Computed values

DFT-r2SCAN run on near-interface carbon interstitial in Al2O3/4H-SiC(0001), Al2O3/4H-SiC(000-1) C-face interface 2, 0.6 Å into the amorphous Al2O3, neighbours 1 C, 1 O at q = +2 and 1 Al, 1 C, 1 O at q = -4 (remark: one site in one model; shallow levels aren't counted; includes a wider rearrangement of the stack) finished: favoured charge state with the Fermi energy at the 4H-SiC VBM = 0.00 e, stable charge state at the CBM of 4H-SiC = -4 e
HISS run on regular C-C bond with an added Cl atom near the SiO2/polar-face 4H-SiC interface (model 4), depth 1.1 Å in the 4H-SiC, SiO2 on Si-face (0001), interface 1 (remark: one site in one model; shallow levels aren't counted; the passivant doesn't stay bonded at the defect; the defect moves or rebonds away from this site; its depth differs with its charge) finished: favoured charge state with the Fermi energy at the 4H-SiC VBM = 1 e, stable charge state at the CBM of 4H-SiC = -1 e